Simulation summary

formula; symmetry; theory; imaginary part of the dielectric constant due to interband transitions at 3 eV; imaginary part of the dielectric constant due to interband transitions at 5 eV
Ta5W3; P4/mmm; r2SCAN meta-GGA; 17; 18